[r2SCAN on HSE06 geometries] 4H-SiC, complex formed by a magnesium dopant on a silicon site and a silicon-on-carbon antisite defect, 4H polytype, charge -1, spin 1/2, on the quasi-cubic site of C and the quasi-cubic site of Si, about C3v symmetry, nucleus: C with 4 Si at 1.88 to 1.89 Å, 4.26 Å from the atom with the most spin, mean of 3 alike: net spin within the atom's Voronoi cell = 0.001 electrons